Calculations on GeN4Si2 (I-42d) with PW91 (remark: doubtful: it includes the strain energy of another functional's geometry) yield a heat of formation of -0.68 eV per atom.

With LDA, we obtain for B2CSiZn (Pmn2_1) a heat of formation of 0.46 eV per atom.

Calculations on WMo3S5Se3 (Pm) with optB88-vdW yield a heat of formation of -0.93 eV per atom.

With r2SCAN, we obtain for As2Ga4PSb (P-42m) a heat of formation of -0.38 eV per atom.

With PET-MAD-S 1.6 (machine-learned potential), we obtain for Al4C4TiV7 (Pm) a heat of formation of -0.64 eV per atom.

Calculations on AsPTa2 (Imm2) with PBE (remark: doubtful: it includes the strain energy of another functional's geometry) yield a heat of formation of -0.72 eV per atom.

Calculations on CaMg5Te6 (Cm) with LDA yield a heat of formation of -0.92 eV per atom.

With PBE, we obtain for AlPd2 (Pnma) a heat of formation of -0.81 eV per atom.